Calculated properties

Compound  System  Theory  Remark  Result
non-crystalline In-Zn oxide of metal composition In:Zn = 2:1  In atom (with a share of the trapped electrons; neighbours O at 2.12, 2.12 and 2.18 Å; nearest metal In at 2.85 Å; 3.11 Å from the defect) at interstitial H (charge -1; as a hydroxyl; nearest metals Zn at 2.4 Å, In at 2.5 Å, Zn at 2.6 Å, In at 2.8 Å and In at 3.1 Å)  r2SCAN  not checked against measurements; a learned potential made the glass; metals trap two of the electrons, and in HSE06 such forms are almost never as stable as charge +1; includes a lasting rearrangement of the glass; without the cell's charged background, about 0.2 eV higher per unit of positive charge; with the core hole its sign may differ  initial-state contribution to the In 1s binding energy shift from the average over In atoms in the defect-free film 0.57 eV; initial-state contribution to the In 1s binding energy shift, referenced to the same atom with no defect present -0.08 eV
amorphous In-Ga oxide (In:Ga = 1:2)  O atom (bonded to 1 In and 2 Ga; 3.48 Å from the defect) at interstitial H (charge -1; as a hydroxyl; nearest metals Ga at 2.4 Å, Ga at 2.4 Å, Ga at 2.5 Å, Ga at 2.7 Å and In at 2.9 Å)  r2SCAN  such values missed their lab check; a learned potential made the glass; metals trap two of the electrons, and in HSE06 such forms are almost never as stable as charge +1; includes a lasting rearrangement of the glass  ¹⁷O QCC (C_Q) 4.68 MHz; asymmetry parameter of the nuclear quadrupole interaction 0.66
α-PbO₂-type TiO₂ with 1 Y and 1 P both substituting for Ti per 16 formula units  space group P1, fully optimized lattice, most stable atomic arrangement found  HSE06 on r2SCAN+rVV10 geometries  not checked against measurements; the α-PbO2-type cell is partly reconstructed; the α-PbO2-type cell's phonons weren't tested  calculated electronic band gap 4.29 eV
germanium interstitial in amorphous La₂O₃  net charge +2, Fermi energy at midgap, cell average over ground-state sites  r2SCAN+rVV10 on r2SCAN geometries  not checked against measurements; a learned potential made the glass; the glass settled further in some cells  dissolution energy relative to bulk Ge -0.92 eV; formation energy with μ_Ge set to the energy of an isolated Ge atom -4.98 eV
anatase TiO₂  Ni on the Ti site, net magnetization 2 μB (q = +2), 1 μB (q = +1)  HISS + one-dimensional multiphonon theory with HSE06 coupling  the same atoms are lower as another defect; the host also self-traps holes; such values missed their lab check badly, and real capture can be far faster  hole capture cross section by direct multiphonon emission at 300 K for the defect in charge state +1 1.4e-16 cm²
the reaction MoOI3* → MoI3* + O* on Si-terminated Mo5Si3(110)  -  RPBE//rev-vdW-DF2  this method puts whole depositions too far uphill  ΔE_rxn (species adsorbed separately) -1.26 eV
B at the Σ17 (410) symmetric tilt grain boundary ([001] tilt axis) in fcc Cu  solute concentration at the boundary of 1 atom/0.79 nm²  PBEsol  the same calculation in r2SCAN missed its lab check  min E_seg vs. interstitial solute in bulk Cu (E_seg < 0: segregation favored) -1.64 eV
diffusion of N along the fcc Rh Σ5 (310)[001] symmetric tilt GB  -  PBEsol  the same calculation in r2SCAN missed its lab check  migration activation energy Em of the N interstitial along [001] 0.55 eV; migration activation energy Em of the N interstitial along [1-30] 1.00 eV
Si at the coherent Cu(111)–2 ML h-BN interface  interfacial solute density of one atom per 0.66 nm², 1:1 surface cells in coincidence at 0°, BN side strained by 0.7% and 0.7%  rev-vdW-DF2  the same calculation in r2SCAN missed its lab check; an idealized interface, with no sites tried inside the BN  Rice-Wang change in work of separation per solute atom, solute on the Cu fracture surface (negative if embrittling) -0.01 eV
amorphous multicomponent oxide with In, Ga and Zn cations in a mole ratio of 3:2:1  O atom (neighbours Ga at 1.86 Å (which has 4 O), Ga at 1.93 Å (5 O), In at 2.28 Å (6 O), In at 2.37 Å (6 O)), defect-free quenched configuration #8, spectral broadening 1 eV, measured ZnO peak used as the energy calibration standard  r2SCAN with a full core hole  such values missed their lab check; a learned potential made the glass  X-ray absorption onset E_onset at the O K edge (0.25 Mb criterion) 532.73 eV; spectral centroid Ec of the oxygen K-edge absorption in the range 528 to 548 eV 538.56 eV; energy of the 1st of 2 peaks in the oxygen K-edge X-ray absorption spectrum 534.5 eV; O K-edge XAS peak position (peak 2 of 2) 536.5 eV
non-crystalline In-Ga oxide of metal composition In:Ga = 1:1  O atom (bonded to 2 In and 1 Ga; 2.37 Å from the defect) at an O vacancy holding one H (charge +1; as H on metal; the missing O was bonded to 2 In and 2 Ga; nearest metals Ga at 1.6 Å, In at 2.2 Å, In at 2.3 Å, Ga at 2.6 Å and Ga at 3.6 Å)  r2SCAN  not checked against measurements; a learned potential made the glass; without the cell's charged background, about 0.2 eV higher per unit of positive charge; with the core hole its sign may differ  initial-state contribution to the O 1s binding energy shift from the average over O atoms in the defect-free film -0.54 eV; initial-state contribution to the O 1s binding energy shift, referenced to the same atom with no defect present -0.09 eV
gaseous InMe2(NCO)  name: (isocyanato)dimethylindium  binary-encounter-Bethe (BEB) theory on Hartree-Fock orbitals with an ωB97M-V threshold  this method missed its lab check  peak electron-impact TICS 13.7 Å²